Calculated properties

HI adsorption on Ru/Si-terminated CsCl-type RuSi(110); detailed balance with unit sticking on optB88-vdW//rev-vdW-DF2 (remark: the same calculation in rev-vdW-DF2 missed its lab check on binding energies); lg(k<sub>des</sub>/s⁻¹) at T = 200 °C 9.4; lg(k<sub>des</sub>/s⁻¹) at T = 300 °C 10.3; lg(k<sub>des</sub>/s⁻¹) at T = 400 °C 10.9
YRh<sub>3</sub>Si<sub>2</sub> (yttrium rhodium silicide) (Imma), geometry optimized at the r²SCAN level, axis convention c < a < b; LAK + Boltzmann transport with a constant mean free path (remark: the same calculation in r2SCAN missed its lab check; a component's sign depends on the scattering that is assumed; so anisotropic that a polycrystal's value can lie far from the mean); low-field ordinary Hall constant at 295 K for a field applied along the a direction (positive if hole-like) -3.14 ×10⁻¹⁰ m³/C; ordinary R<sub>H</sub> at 295 K (H ∥ b, low-field limit, negative if electron-like) 25.5 ×10⁻¹⁰ m³/C; ordinary Hall coefficient R<sub>0</sub> in the low-field limit (T = 295 K, H ∥ c, negative for electrons) 30.2 ×10⁻¹⁰ m³/C; directionally averaged low-field Hall coefficient R<sub>0</sub> at T = 295 K 17.5 ×10⁻¹⁰ m³/C